## Pd3Pt3CoAl2 in Cm, no. 8
PET-OMat-S (machine-learned potential) results
energy of formation: -0.6 eV per atom

## ordered Sc0.8Ga0.2N in Immm, no. 71, (010) slab, 4.5-Å-thick slab
HSE results
calculated smallest direct gap: 2.095 eV

## Y4SeS2 in R-3m
r2SCAN+D3(BJ) results
energy of formation: -2.0 eV per atom

## La6In2Al in P-62m, (10-10) surface, 14.6 Å film
PET-MAD-S 1.6 (machine-learned potential) results
surface energy: 0.9 J/m²

## AgInSe2 in Pna21, (010) surface, 17.1 Å film
r²SCAN results
electron affinity: 4.7 eV

## In4AlSb5 in F222, Mg substituting for In (site 2 of 2), 1 in 12
GGA-PBEsol results
substitution energy: 0.1 eV

## NaAg2Cl3 in I4/mmm, no. 139
PET-OMAD-S+D3(BJ) (machine-learned potential) results
shear modulus (Hill average): 12.42 GPa
Young's modulus (Hill average): 34.35 GPa
elastic constant C11: 63.01 GPa
elastic constant C12: 48.74 GPa
elastic constant C13: 32.21 GPa
elastic constant C33: 85.91 GPa

## Bi3AsTe3 in P21/m
GGA-PBEsol results
energy of formation: -0.1 eV per atom

## NbVAl6 in P4/mmm
AM05 results
density of states within about 0.4 eV of the Fermi level: 0.242 states/eV per atom

## ordered Sn0.25Ge0.75 in C2, no. 5
r²SCAN results
shortest distance between two atoms other than H: 2.465 Å

## alpha′-Ag3In in Pm-3m, Cr substituting for Ag, 1 in 24
r²SCAN results
lattice constant a: 4.185 Å
mean distance from the doped site to its 12 nearest neighbours: 2.953 Å
change in volume per atom: 0.025 %

## SrSiAs2 in I-42d, no. 122, (110) slab, 12.6-Å-thick slab
GGA-PBEsol results
calculated smallest direct gap: 1.231 eV

## CrPd8 in I4/mmm, no. 139
r²SCAN results
net moment: 0.3 μB per atom

## MnNi5 in Cmmm, (100) surface, 3.5 Å film
MACE-MPA-0 (machine-learned potential) results
surface energy: 2.1 J/m²

## ScBN2 in P3m1, no. 156, (11-20) slab, 4.6-Å-thick slab
LDA results
ionization potential: 3.6 eV

## Pt2ZnGe2, (11-20)-oriented slab, ≈9-Å-thick layer with the outermost Pt substituted by Ni, indices in the ordered crystal's lattice basis
HSE results
work function: 4.4 eV

## Co2Ga2Ge in P-3m1, no. 164, tin on the gallium site, 1/12 substitution
r2SCAN+rVV10+SOC results
density of states within about 0.4 eV of the Fermi level: 0.591 states/eV per atom

## MoRh3Zn2 in P4/mmm, (101) surface, 8.2 Å film
HSE results
calculated band gap: 0.0 eV

## Ba2PdGe, (11-20)-oriented slab, ≈9-Å-thick layer with the outermost Pd substituted by Au, indices in the ordered crystal's lattice basis
GGA-PBEsol results
mean distance to the nearest neighbour: 2.879 Å
height between the outermost atoms: 6.877 Å
distance from a replaced site to the nearest atom of the rest of the film: 2.535 Å

## BaAu2SnSb in I-4m2, no. 119, (100) slab, 9.4-Å-thick slab
HSE results
calculated band gap: 0.0 eV

## Al in I4/mmm, no. 139, vanadium on a lattice site, 1/36 substitution
HSE results
substitution energy: -0.5 eV

## Ta2Nb2Mn in I4/mmm, no. 139, tungsten on the tantalum site, 1/10 substitution
r²SCAN results
lattice constant a: 3.166 Å
lattice constant c: 16.31 Å
mean distance from the doped site to its 14 nearest neighbours: 2.927 Å
change in volume per atom: -0.527 %

## L12 NbRu3 in Pm-3m, Cr substituting for Nb, 1 in 8
HISS results
density of states within about 0.4 eV of the Fermi level: 0.764 states/eV per atom

## Li3TbBi2 in P-3m1, no. 164, (10-10) slab, 8.0-Å-thick slab
HSE results
net moment: 1.0 μB per atom